DFT results

When trigonal HfMoN₂ (#164) (+2% isotropic strain within the (112̄0) plane) is calculated with PBE, the average volume per atom is 11.3 Å³ per atom. We ran SevenNet-0 (machine-learned potential) on orthorhombic HfGe₂SiO₈ (#47) (+1.5% uniaxial strain parallel to [001]) and found that its average volume per atom is 10.2 Å³ per atom. When In4TeSeS2 (P3m1) is calculated with PET-OMat-S+D3(BJ) (machine-learned potential), the average volume per atom is 29.0 Å³ per atom. We ran PBEsol on trigonal In₂AlN₃ (#164) (-2.4% uniaxial strain parallel to [112̄0]) and found that its average volume per atom is 11.0 Å³ per atom. When MgZn2O3 (P3m1) is calculated with PBE, the average volume per atom is 12.3 Å³ per atom. We ran GFN1-xTB (tight binding) on Ti2CN (R-3m) (at 5 GPa) and found that its average volume per atom is 9.3 Å³ per atom. We ran PET-OMat-S (machine-learned potential) on MgZnSe2 (Cm) (+2.4% uniaxial strain along [001]) and found that its average volume per atom is 25.5 Å³ per atom. When tetragonal Ba₃HfSn₂O₉ (#123) is calculated with optB88-vdW, the average volume per atom is 14.8 Å³ per atom.